DFT results

With DFT (r2SCAN), we obtain for Sc2O2Se (space group P63/mmc) a r2SCAN phonon thermal conductivity in the a direction at 300 K from Boltzmann transport theory of 13.48 W/(m·K), a lattice contribution to the thermal conductivity along b at 300 K (Boltzmann transport, r2SCAN meta-GGA) of 13.48 W/(m·K), a c-axis κ_lat at 300 K from first-principles Boltzmann transport (r²SCAN) of 12.74 W/(m·K), a phonon MFP at 50% of cumulative κ_L at 300 K from the Boltzmann transport equation with r2SCAN of 26.3 nm, an isotropic average of the lattice thermal conductivity tensor at 300 K without isotopic disorder (phonon Boltzmann equation, r2SCAN meta-GGA) of 13.66 W/(m·K) and a 4ph share of heat-carrying phonon scattering at T = 300 K in r2SCAN of 4.14 %.